DFT results

compound & system & theory & remark & result \\
\hline
In at the Σ9 (114)[1-10] symmetric tilt grain boundary in bcc Mo & one solute atom per 0.84 nm² & DFT (r2SCAN) & not checked against measurements & free-surface segregation energy from a substitutional site in bulk Mo (negative if bound) (solute at its most stable site on either fracture surface) -2.81 eV \\
P at the coincidence interface of Mo(110) with TiN(001) & one solute atom per 0.84 nm², matched at 12:10 surface cells, rotated by 26.2°, TiN strained by -1.9% and -4.1% & DFT (r2SCAN) & not checked against measurements; an idealized interface, with no sites tried inside the TiN; the fracture surfaces are metastable & free-surface segregation energy from a substitutional site in bulk Mo (negative if bound) (solute on the TiN fracture surface) 0.04 eV \\